DFT results

According to r2SCAN, cubic Au in No. 225 (in shear on (001) along [110], other stresses relaxed) (remark: past the first instability in r2SCAN) has a distance between the Au-Au neighbours that the load stretches most (at 10.5% shear strain) of 3.061 Å, a distance between the Au-Au neighbours that the load stretches most (at 12.2% shear strain) of 3.088 Å, a distance between the Au-Au neighbours that the load stretches most (at 14% shear strain) of 3.116 Å, a distance between the Au-Au neighbours that the load stretches most (at 15.8% shear strain) of 3.143 Å and a distance between the Au-Au neighbours that the load stretches most (at 17.5% shear strain) of 3.171 Å.